Calculated properties

We ran ωB97M-V//r2SCAN+rVV10 on adsorbed TiCl4 on amorphous InGaZnO4 at an OH coverage of 6.9 groups per nm² (molecular adsorbate, areal density 0.86 nm⁻²) (remark: not checked against measurements; one small patch, and a learned potential made the glass; the surface is metastable, as it has a lower form; a bond of the surface opens) and found that its electronic adsorption energy ΔE_ads, exothermic negative is -2.41 eV.
When the reaction O-H* + HfCl4 → O-HfCl3* + HCl at a full inhibitor layer of 2,2,6,6-tetramethyl-3,5-heptanedione (enol) (bound by Hthd + OH* → C11H19O2* + H2O; 1.7 per nm²), less one molecule per cell, on amorphous HfO2 with 6.7 OH/nm² (cell footprint 1.19 nm²) is calculated with optB88-vdW//r2SCAN+rVV10 (remark: not checked against measurements; one patch of a glass that a learned potential made), the overall energy change of reaction from isolated reactants to isolated products is -1.39 eV.
We ran harmonic transition-state theory on optB88-vdW//rev-vdW-DF2 on the elementary step RhH(PF3)* + * → RhH* + PF3* on Rh(111) (remark: the same calculation in rev-vdW-DF2 missed its lab check on barriers; a ligand is bound by another atom than usual) and found that its log10(k_f/s⁻¹) at 200 °C is 11.4, its log10(k_f/s⁻¹) at 300 °C is 11.7 and its log10(k_f/s⁻¹) at 400 °C is 11.9.
When Bi on In's site in bixbyite In2O3 [Ia-3] (charge 0, on the In site with 6 O at 2.13 to 2.23 Å, atom: O with 3 In at 2.13 to 2.23 Å and 1 Bi at 2.33 Å, 2.3 Å from the defect) is calculated with PBEsol ΔSCF on r2SCAN geometries (remark: such values missed their lab check), the O 1s core-level shift (CLS) referenced to the ideal bulk crystal is -0.04 eV.
When Re on Ga's site in beta-Ga2O3 [C2/m] (on the 4i site with 6 O neighbours at a mean 2.00 Å) is calculated with DFT (r2SCAN), the Bader charge on Re for defect charge state q = +4 is 3.12 e, the Bader charge on Re for defect charge state q = +3 is 2.88 e, the Bader charge on Re for defect charge state q = +2 is 2.61 e and the Bader charge on Re for defect charge state q = +1 is 2.29 e.
When Be-vacancy-assisted migration of Be-site Cu in wurtzite BeO [P63mc] (path: the lowest for long-range travel within one plane, charge -2) is calculated with hybrid DFT (HSE06) (remark: a rival form or path lies close; the supercell may bias an open shell's anisotropy; not checked against measurements), the minimum eigenvalue of ΔP_ij = P_ij(saddle) − ⟨P_ij(ground state)⟩, averaged over orientations, P being the elastic dipole tensor (positive for expansion) is -4.9 eV, the intermediate principal value of the saddle-point elastic dipole tensor relative to the orientation-averaged ground state (positive = expansive) is -3.2 eV and the maximum eigenvalue of the elastic dipole difference P_saddle − ⟨P_gs⟩, with ⟨ ⟩ the average over orientations (positive = expansive) is 8.7 eV.
We ran optB88-vdW//rev-vdW-DF2 on the reaction Ru(acac)3* → Ru(acac)2* + acac* on Ru(0001) precovered with 1.3 acac per nm² (1.59 nm² cell, acac: acetylacetonate) (remark: the same calculation in rev-vdW-DF2 missed its lab check on clean surfaces' barriers; the barrier may be too high, as the path starts above the reactants' lowest state; any barrier to entering the layer is left out; DFT didn't follow the whole path) and found that its saddle-point energy with respect to the gaseous reactant is -1.79 eV.
We ran B3LYP-D4/C-PCM with no outer waters on the aqueous [Pb(HO2)(OH)(H2O)2] complex (distorted seesaw, singlet, ligand bound by 1 O, protonated at O; ligand, in any protonation state: peroxide) and found that its bond distance R(Pb–O) to the ligand is 2.328 Å, its Pb–O_OH distance is 2.278 Å, its shortest Pb–O(water) distance is 2.648 Å and its longest Pb–O(H2O) bond is 2.702 Å.
When MoO2Br2 adsorbed on a full inhibitor layer of bis(dimethylamino)dimethylsilane (bound by SiMe2(NMe2)2 + H* → SiC4H12N* + C2H7N; 1.8 per nm²) on amorphous Al2O3 with 7.2 OH/nm² (1.11 nm² supercell, gas pressure 10 Pa) is calculated with transition-state theory on optB88-vdW//r2SCAN+rVV10 (remark: not checked against measurements; one patch of a glass that a learned potential made; the slab has a lower form; with estimated vibrations), the log10 θ_eq of the intact molecule at 400 °C, neglecting reactions is -4.6.
When gaseous SiH3(OPh)⁻ (doublet, anion of: (phenoxy)silane) is calculated with ωB97X-D3(BJ) (remark: the ion is at best metastable), the Si partial atomic charge (Hirshfeld) is -0.01 e, the least positive Hirshfeld partial charge on a single terminal hydrogen at the silicon center is -0.18 e, the maximum Hirshfeld charge among terminal H ligands on the Si center is -0.13 e, the Hirshfeld charge on the phenoxo ligand is -0.54 e, the Hirshfeld spin population on the Si atom is 0.65 and the minimum Hirshfeld spin population on a terminal H atom bonded to the central Si is 0.01.
We ran r2SCAN with HSE06 band edges on the point defect P_{i} in ordered Hf0.5Zr0.5O2 [Cmmm] (remark: a lower state may be missing; the host's gap may be too narrow; the carriers probably lie mostly on the host's atoms) and found that its E(3-/-) - E_VBM is 3.81 eV and its E_CBM - E(3-/-) is 1.49 eV.
When wurtzite GaN with Sc on 41.7% of the cation sites ((0001) film at -2% biaxial strain, one quasi-random Ga28Sc20N48 cell, single domain) is calculated with r2SCAN+rVV10 (remark: not checked against measurements), the stiffness coefficient C11 is 289 GPa, the stiffness coefficient C12 is 154 GPa, the stiffness coefficient C13 is 134 GPa, the stiffness coefficient C33 is 256 GPa and the stiffness coefficient C44 is 64 GPa.
We ran transition-state theory on PBEsol on a single ruthenium adatom on Cu(100) whose surface layer is a quarter Ti (remark: not checked against measurements; a lower route may have been missed; the adatom is metastable, as it's lower once it enters or rearranges the surface; the added element's arrangement is assumed) and found that its Γ_hop per path in the easiest direction at 25 °C is 5.1e-08 s⁻¹, its Γ_hop per path in the easiest direction at 100 °C is 0.00060 s⁻¹, its Γ_hop per path in the easiest direction at 250 °C is 26 s⁻¹ and its Γ_hop per path in the easiest direction at 400 °C is 9700 s⁻¹.
We ran optB86b-vdW on AbC AcB-stacked antiparallel bilayer HfSe2 (under a normal load of 4 GPa, stacking sequence read from the bottom, uppercase = anion) (remark: not checked against measurements; sensitive to the choice of valence shells) and found that its vertical separation between the closest atomic planes of neighboring layers is 2.750 Å.
When a surface O atom (bonded to 3 Zr, and to Hf of the adsorbate; 0.6 Å below the adsorbate-free surface's top heavy atom) beside the adsorbed product of the step Hf(NEtMe)4 → Hf(NEtMe)3* + NEtMe* on clean monoclinic ZrO2(-111) surface (coverage = 0.75/nm2) is calculated with HSE06 ΔSCF on r2SCAN+rVV10 geometries (remark: its lab check passed, but had no case like this; the product may have lower forms), the O 1s binding energy (referenced to the vacuum level of the adsorbate-free surface, calibrated to one measured line) is 535.59 eV and the ΔE_B(O 1s) relative to the substrate line is 0.41 eV.
We ran ωB97M-V/SMD//B3LYP-D4 on the second transition state in the aqueous cleavage of the Si-C bond of SiF-CH2 at a corner of the cage Si4(CH2)6, whose other corners bear H (a cluster model of SiC) by F⁻ (3 further explicit waters, etchant at 1 mol/L, associative path; at this point: Si-C breaks and 2 H transfers) and found that its WBI of the Si–C bond to the leaving group is 0.10, its intrinsic atomic orbital partial charge on the central silicon atom is 1.79 e and its IAO-derived partial atomic charge on the C being displaced is -1.21 e.
We ran DFT (r2SCAN) on an In atom (neighbours O at 2.12, 2.15, 2.16, 2.20, 2.25 and 2.49 Å; nearest metal Zn at 3.04 Å; 5.0 Å from the defect) at an O vacancy (charge +1; the missing O was bonded to 3 In; nearest metals In at 2.1 Å, In at 2.5 Å, In at 2.6 Å, In at 3.1 Å and In at 3.3 Å) in a-In-Zn-O (cation ratio In:Zn = 5:1) (remark: a learned potential made the glass; it may ionize in a larger cell; this form is never the stable one in HSE06) and found that its N_s↑ − N_s↓ in the atom's PAW sphere is 0.004 electrons, its p-electron spin moment of the atom within its PAW sphere is 0.000 electrons and its d-projected spin population within the atomic PAW sphere is 0.000 electrons.
We ran DD-r2SCAN on the (H_{i}–Si_{Ga}) defect complex in wurtzite GaN (ground-state configuration in each charge state) (remark: the pair may not be bound; not checked against measurements) and found that its lowest of the three principal elastic dipole components, charge +2, Fermi level pinned to the VBM (positive = lattice dilation) is 1.0 eV, its elastic dipole tensor, middle principal component, q = +2, E_F at VBM, positive if the defect expands the lattice is 3.6 eV and its elastic dipole tensor, max. principal value (q = +2, E_F at VBM, > 0 for expansion) is 5.6 eV.
When the reaction Si2H5* → SiH* + SiH4(g) (elimination from an adsorbed fragment; the group's SiH3 leaves with one of its own H atoms) at two bonded surface atoms (Ge-Si2H5 and Ge-H) on otherwise H-covered Ge(110) (1.36 nm² cell) is calculated with RPBE//r2SCAN+rVV10 (remark: not checked against measurements), the energy of reaction to the separated products is 1.44 eV, the energy change of reaction up to the adsorbed products is 1.55 eV and the product desorption energy is -0.11 eV.
We ran LAK on r2SCAN geometries on an O atom (bonded to 1 In and 2 Ga; 2.81 Å from the defect) at an O vacancy holding one H (charge -1; as H on metal; the missing O was bonded to 1 In and 2 Ga; nearest metals Ga at 1.9 Å, Ga at 2.1 Å, In at 2.2 Å, In at 3.5 Å and Ga at 3.7 Å) in a-In-Ga-O (cation ratio In:Ga = 1:1) (remark: such values missed their lab check; a learned potential made the glass; metals trap two of the electrons, and in HSE06 such forms are almost never as stable as charge +1) and found that its ¹⁷O quadrupole coupling C_Q (eQV_zz/h) is 4.80 MHz.
When Y3Ge4 [Cmcm] (r2SCAN structure, axes a < b < c) is calculated with r2SCAN + spin-orbit coupling + Boltzmann transport with a constant mean free path (remark: the same calculation in r2SCAN missed its lab check), the single-band carrier concentration at 295 K from the absolute value of the mean R_H is 0.906 ×10²² cm⁻³ and the Hall mobility at 295 K divided by the mean free path in nm is 2.35 cm² V⁻¹ s⁻¹.
When the reaction O-H* + MoCl5 → O-MoCl4* + HCl at a full inhibitor layer of butylphosphonic acid (bound by BuPO3H2 + OH* → PC4H10O3* + H2O; 1.4 per nm²), less one molecule per cell, on amorphous WO3 with 4.1 OH/nm² (model of the native oxide on W) (1.46 nm² supercell, gas pressure 10 Pa) is calculated with transition-state theory on rev-vdW-DF2//r2SCAN+rVV10 (remark: not checked against measurements; one patch of a glass that a learned potential made; with estimated vibrations), the decadic logarithm of the rate coefficient in s⁻¹ for reaction out of the adsorbed state at 400 °C is 8.6.
When the IrF5···SiCl3F product complex formed by gas-phase abstraction from IrF6 by SiCl3 (triplet state) is calculated with ωB97X-D3(BJ), the ΔS with respect to the free reactants at 298 K and 1 bar is -148.7 J/(mol K), the d(Ir–Cl) of the additional bond between the reactants is 2.41 Å, the Ir–Cl Mayer BO (additional inter-reactant bond) is 0.45, the sum of Hirshfeld atomic charges Σq over the fragment from reactant 1 is -0.46 e and the spin density summed over the first reactant's atoms is 1.99.
When gaseous GaBrI (name: bromoiodogallium) is calculated with ωB97M-V without VV10//ωB97X-D3(BJ), the net dipole moment is 1.47 D.
We ran LAK on r2SCAN geometries on hexagonal ZnO (P63mc) in which Mg substitutes for 1.39% of the Zn (dopant concentration 5.9×10²⁰ cm⁻³) (periodic dopants in charge state q = 0, undoped lattice parameters from r2SCAN, w/o SOC) (remark: not checked against measurements) and found that its number of free carriers each dopant contributes to the host bands is 0.00.
When an added N atom (bonded to 2 W at 1.97 to 2.14 Å and 2 Hf at 2.08 to 2.26 Å; 1.7 Å into the monoclinic HfO2(010) from the electrode's outer plane) at interstitial N (1.7 Å into the monoclinic HfO2(010) from the electrode's outer plane) in a stack of monoclinic HfO2(010) film with W(110) top and bottom electrodes and 5.6 × 10¹⁴ cm⁻² of extra oxygen is calculated with DFT (r2SCAN) (remark: one small model of the interface; atoms move off their sites), the ground-state QTAIM charge of N is -1.55 e and the electron gain on the core-hole atom in bands within about 1 eV of the Fermi level is -0.01.
When the electron-attachment-induced fragmentation of vapor-phase CHF2Cl into CHFCl⁻ and neutral F is calculated with ωB97M-V//ωB97X-D3(BJ) (remark: not checked against measurements), the 0 K thermochemical limit for the reaction is 3.91 eV.
When a surface Ir atom (bonded to 9 Ir, and to Si of the adsorbate; 0.1 Å above the adsorbate-free surface's top heavy atom; one of 3 alike) beside reacted SiCl2 (split into ClSi (on Ir) and Cl (on Ir)) on clean Ir(111) surface (coverage = 0.98/nm2) is calculated with r2SCAN on r2SCAN+rVV10 geometries (remark: other products may be lower), the ground-state QTAIM charge of Ir is -0.43 e, the final-state Bader charge of Ir, including the core-hole charge is -0.54 e and the initial-state Ir 4f7/2 CLS range over like atoms (max − min) is 0.08 eV.
When the reaction cyclo[C(CH2CH3)(Si)CHCHCHCH]* → (EtCp)* + Si* on Ni/Si-terminated NiSi(010) (axes b < a < c) is calculated with harmonic transition-state theory on rev-vdW-DF2 (remark: this method missed its lab check on barriers), the log10(k_f/s⁻¹) at 200 °C is 8.2, the log10(k_f/s⁻¹) at 300 °C is 9.1, the log10(k_f/s⁻¹) at 400 °C is 9.8 and the log10 k_b (s⁻¹ per site, unit coverages) at 300 °C is 5.1.
We ran RPBE ΔSCF on r2SCAN+rVV10 geometries on an O atom (in C6H15O3Si; bonded to C and Si, and to Mo of the surface) of reacted Si(OEt)4 (split into C6H15O3Si (on Mo and O) and C2H5O (on Mo)) on Mo(110), with half a layer of O in threefold hollows (2×1) (coverage 0.89 per nm²) (remark: its lab check passed, but had no case like this; other products may be lower) and found that its O 1s XPS peak position on a Fermi-referenced binding-energy scale calibrated with one measured line is 532.69 eV.
We ran harmonic transition-state theory on optB88-vdW//rev-vdW-DF2 on F loss from adsorbed MoF2 to give MoF* and F* on β-Mo2N(001) with Mo/N termination (remark: the same calculation in rev-vdW-DF2 missed its lab check on barriers) and found that its log10(k_f/s⁻¹) at 200 °C is 6.0, its log10(k_f/s⁻¹) at 300 °C is 7.3, its log10(k_f/s⁻¹) at 400 °C is 8.3 and its log10 k_b (s⁻¹ per site, unit coverages) at 300 °C is 8.7.
When gaseous TaFCl4 (name: tetrachlorofluorotantalum) is calculated with ωB97M-V//ωB97X-D3(BJ), the tantalum 5d content of the orbital containing the added electron in the relaxed negative ion is 67 %, the chlorine 3p content of the orbital containing the added electron in the relaxed negative ion is 26 %, the proportion of the added electron's orbital lying outside the occupied shells of the free atoms at the optimized anion geometry is 8 % and the RMS radius of the excess-electron orbital in the relaxed anion is 1.7 Å.